{"compound": "GeO2/Ge(001) interface with a nearby oxygen vacancy", "system": "0.4 Å into the amorphous GeO2 from interface 1", "method": "DFT (r2SCAN)", "remark": "one site in one model; one charge is only metastable; the same calculation in HSE06 missed its lab check", "Fermi energy relative to the Ge VBM at which charge states +2 and +1 are equally stable [eV]": -0.38, "Fermi energy relative to the Ge VBM at which charge states +2 and 0 are equally stable [eV]": -0.50, "Fermi energy relative to the Ge VBM at which charge states +1 and 0 are equally stable [eV]": -0.63, "Fermi energy relative to the Ge VBM at which charge states 0 and -1 are equally stable [eV]": 0.64, "Fermi energy relative to the Ge VBM at which charge states 0 and -2 are equally stable [eV]": 0.50, "Fermi energy relative to the Ge VBM at which charge states -1 and -2 are equally stable [eV]": 0.36}
{"compound": "Sb atom on the Ge dangling-bond site, back-bonded to two Ge and one O, near the HfO2/Ge(001) interface", "system": "0.3 Å into the Ge from interface 2, the lower (001) face of Ge against HfO2", "method": "DFT (r2SCAN)", "remark": "one site in one model; one charge is only metastable; includes a wider rearrangement of the stack; the same calculation in HSE06 missed its lab check", "Fermi energy relative to the Ge VBM at which charge states -1 and -2 are equally stable [eV]": 1.01}
{"compound": "vacant Ge site near the boundary between Al2O3 and a Ge(001) substrate", "system": "0.6 Å into the Ge from interface 1, the upper (001) face of Ge against Al2O3, at a site bonded to 2 Ge + 2 O", "method": "HISS", "remark": "one site in one model; includes a wider rearrangement of the stack; the carrier is trapped on other atoms nearby; its rebonding leaves an atom further out short of a bond; not converged with the cell's size; the same calculation in HSE06 missed its lab check", "Fermi energy relative to the Ge VBM at which charge states 0 and -1 are equally stable [eV]": 0.17, "Fermi energy relative to the Ge VBM at which charge states -1 and -2 are equally stable [eV]": 0.79}
{"compound": "vacant Ge site near the boundary between SiO2 and a Ge(001) substrate", "system": "0.8 Å into the Ge from interface 1, at a site bonded to 2 Ge + 2 O", "method": "DFT (r2SCAN)", "remark": "one site in one model; one charge is only metastable; the defect moves or rebonds away from this site; a nearby site is lower; a lower state of another sort isn't counted; includes a wider rearrangement of the stack; not converged with the cell's size; the same calculation in HSE06 missed its lab check", "Fermi energy relative to the Ge VBM at which charge states -2 and -3 are equally stable [eV]": 0.28}